crystal; case; functional; remark; result
2H-WSe2 (P63/mmc) with N on 2.08% of the Se sites (6.7×10²⁰ cm⁻³); bulk layered crystal, periodic array of neutral dopants, at the undoped r2SCAN+rVV10 lattice, no spin-orbit coupling; TASK on r2SCAN+rVV10 geometries; "not checked against measurements; its carriers are neither clearly free nor bound"; "CBM energy of the doped crystal relative to the pristine CBM, after alignment at the host cores 0.068 eV; Bloch character retained by the conduction band edge 92 %; N-projected weight of the conduction-band edge 0.3 %; conduction band edge spin splitting (minority minus majority) 0.011 eV"
hexagonal SiC (4H, P6₃mc) with 3.0×10²¹ Ga atoms/cm³ occupying 6.25% of the Si positions; uncharged dopants in a regular array, each on a hexagonal site next to 4 carbon atoms, r2SCAN lattice as before doping, 3m symmetry at the dopant, SOC ignored; TASK on r2SCAN geometries; "not checked against measurements; another form is close in energy, and other methods may prefer it; its carriers are neither clearly free nor bound"; "CBM energy of the doped crystal relative to the pristine CBM, after alignment at the host cores 0.215 eV; Bloch character retained by the conduction band edge 96 %; Ga-projected weight of the conduction-band edge 2.4 %"
3C-SiC:N (F-43m, [N] = 3.0×10²¹ cm⁻³, 6.25% of Si sites); periodic doping, neutral charge state, lattice vectors held at pristine r2SCAN values, 3m symmetry at the dopant, SOC off; HSE06 on r2SCAN geometries; not checked against measurements; "CBM energy of the doped crystal relative to the pristine CBM, after alignment at the host cores 0.277 eV; Bloch character retained by the conduction band edge 86 %; N-projected weight of the conduction-band edge 2.3 %; conduction band edge spin splitting (minority minus majority) -0.050 eV"
Nb-substituted InGaZnO4 (R3m, 25% of the Zn sublattice, 3.1×10²¹ cm⁻³); crystalline, separate Ga and Zn layers, periodic dopants (q = 0), undoped r2SCAN cell, w/o SOC; r²SCAN; not checked against measurements; "CBM energy of the doped crystal relative to the pristine CBM, after alignment at the host cores -0.020 eV; Bloch character retained by the conduction band edge 96 %; Nb-projected weight of the conduction-band edge 1.3 %; conduction band edge spin splitting (minority minus majority) 0.063 eV"
3C-SiC (F-43m) with Bi on 0.926% of the C sites (4.5×10²⁰ cm⁻³); periodic array of neutral dopants, at the undoped r2SCAN lattice, no spin-orbit coupling; LAK on r2SCAN geometries; not checked against measurements; "CBM energy of the doped crystal relative to the pristine CBM, after alignment at the host cores -0.080 eV; Bloch character retained by the conduction band edge 97 %; Bi-projected weight of the conduction-band edge 1.5 %"
3C-SiC:N (F-43m, [N] = 1.5×10²¹ cm⁻³, 3.12% of Si sites); periodic doping, neutral charge state, lattice vectors held at pristine r2SCAN values, 3m symmetry at the dopant, SOC off; r²SCAN; not checked against measurements; "CBM energy of the doped crystal relative to the pristine CBM, after alignment at the host cores 0.122 eV; Bloch character retained by the conduction band edge 89 %; N-projected weight of the conduction-band edge 2.2 %; conduction band edge spin splitting (minority minus majority) -0.042 eV"
GaN (space group P63mc) doped with 1.2×10²¹ cm⁻³ Cd (2.78% of the Ga sublattice); without spin-orbit coupling, periodic arrangement of neutral dopant atoms, undoped bulk r2SCAN cell dimensions; TASK on r2SCAN geometries; "not checked against measurements; its carriers are neither clearly free nor bound"; "CBM energy of the doped crystal relative to the pristine CBM, after alignment at the host cores 0.026 eV; Bloch character retained by the conduction band edge 99 %; Cd-projected weight of the conduction-band edge 1.5 %; conduction band edge spin splitting (minority minus majority) 0.016 eV"
4H-SiC (P63mc) with B on 2.78% of the C sites (1.3×10²¹ cm⁻³); periodic array of neutral dopants, site beside 4 Si (quasi-cubic), at the undoped r2SCAN lattice, site symmetry 3m, no spin-orbit coupling; HSE06 on r2SCAN geometries; "not checked against measurements; another form is close in energy, and other methods may prefer it; its carriers are neither clearly free nor bound"; "CBM energy of the doped crystal relative to the pristine CBM, after alignment at the host cores 0.078 eV; Bloch character retained by the conduction band edge 99 %; B-projected weight of the conduction-band edge 0.9 %; conduction band edge spin splitting (minority minus majority) 0.011 eV"